DFT results

| crystal | space group | theory | result |
|---|---|---|---|
| AgC5O3NH4S | C2 | r2SCAN with spin–orbit coupling | valence-band spin splitting Δ_v 2 meV; conduction-band spin splitting 0.00 meV |
| ZnCuCl3 | C2/m | r2SCAN with spin–orbit coupling | valence-band spin splitting Δ_v 0.00 meV; spin-splitting parameter α of the valence band 0.00 eV Å; conduction-band spin splitting 0.00 meV; spin-splitting strength α in the conduction band 0.00 eV Å |
| HfBaGe2O7 | C2 | r2SCAN with spin–orbit coupling | valence-band spin splitting Δ_v 0.00 meV; conduction-band spin splitting 0.00 meV |
| C12H6N4 | P-1 | r2SCAN with spin–orbit coupling | valence-band spin splitting Δ_v 0.00 meV; spin-splitting parameter α of the valence band 0.00 eV Å; conduction-band spin splitting 0.00 meV; spin-splitting strength α in the conduction band 0.00 eV Å |
| Na3LiHf2Se6 | C2/m | r2SCAN with spin–orbit coupling | valence-band spin splitting Δ_v 0.00 meV; spin-splitting parameter α of the valence band 0.00 eV Å; conduction-band spin splitting 0.00 meV; spin-splitting strength α in the conduction band 0.00 eV Å |
| Cd5GeCl12 | C2/m | r2SCAN with spin–orbit coupling | valence-band spin splitting Δ_v 0.00 meV; spin-splitting parameter α of the valence band 0.00 eV Å; conduction-band spin splitting 0.00 meV; spin-splitting strength α in the conduction band 0.00 eV Å |
| Ba3B2S6 | C2/c | r2SCAN with spin–orbit coupling | valence-band spin splitting Δ_v 0.00 meV; spin-splitting parameter α of the valence band 0.00 eV Å; conduction-band spin splitting 0.00 meV; spin-splitting strength α in the conduction band 0.00 eV Å |
| Zn2CsSbBr8 | R-3 | r2SCAN with spin–orbit coupling | valence-band spin splitting Δ_v 0.00 meV; spin-splitting parameter α of the valence band 0.00 eV Å; spin-orbit split-off energy of the conduction band 0.45 eV; conduction-band spin splitting 0.00 meV; spin-splitting strength α in the conduction band 0.00 eV Å |
| WHfMgO6 | P4_2nm | r2SCAN with spin–orbit coupling | valence-band spin splitting Δ_v 0.00 meV; conduction-band spin splitting 21 meV |
| ScKGe2Cl8 | P-1 | r2SCAN with spin–orbit coupling | valence-band spin splitting Δ_v 0.00 meV; spin-splitting parameter α of the valence band 0.00 eV Å; conduction-band spin splitting 0.00 meV; spin-splitting strength α in the conduction band 0.00 eV Å |
| LiBa2Ge3 | Fddd | r2SCAN with spin–orbit coupling | valence-band spin splitting Δ_v 0.00 meV; spin-splitting parameter α of the valence band 0.00 eV Å; conduction-band spin splitting 0.00 meV; spin-splitting strength α in the conduction band 0.00 eV Å |
| C10H4N2S2 | P-1 | r2SCAN with spin–orbit coupling | valence-band spin splitting Δ_v 0.00 meV; spin-splitting parameter α of the valence band 0.00 eV Å; conduction-band spin splitting 0.00 meV; spin-splitting strength α in the conduction band 0.00 eV Å |
| CsTlHfF6 | P312 | r2SCAN with spin–orbit coupling | valence-band spin splitting Δ_v 8 meV; conduction-band spin splitting 18 meV; spin-splitting strength α in the conduction band 0.12 eV Å |
| orthorhombic WO2 | - | r2SCAN with spin–orbit coupling | valence-band spin splitting Δ_v 0.00 meV; spin-splitting parameter α of the valence band 0.00 eV Å; conduction-band spin splitting 0.00 meV; spin-splitting strength α in the conduction band 0.00 eV Å |
| Tl2Cs2TeSe2 | C2/m | r2SCAN with spin–orbit coupling | valence-band spin splitting Δ_v 0.00 meV; spin-splitting parameter α of the valence band 0.00 eV Å; conduction-band spin splitting 0.00 meV; spin-splitting strength α in the conduction band 0.00 eV Å |
| kieserite-type ZnSeO4·H2O | - | r2SCAN with spin–orbit coupling | valence-band spin splitting Δ_v 0.00 meV; spin-splitting parameter α of the valence band 0.00 eV Å; conduction-band spin splitting 0.00 meV; spin-splitting strength α in the conduction band 0.00 eV Å |